r2SCAN+rVV10 gives the etch step (*Si)2(*SiH)SiF + HF(g) → (*Si)2SiF2 + *SiH2 (HF breaking the Si-Si dimer bond; biaxially strained by +2%) on H-terminated Si(100)-(2×1) (one H per dimer atom) (1.23 nm² cell) (remark: its k-points omit Γ, so the gap may be too wide) a theoretical E_gap (thin slab, incl. surface states, before reaction) of 1.61 eV, a theoretical band gap of the thin slab at the transition state, including surface states of 1.64 eV and a theoretical HOMO–LUMO gap of the thin slab with the reaction products adsorbed, including surface states of 1.67 eV.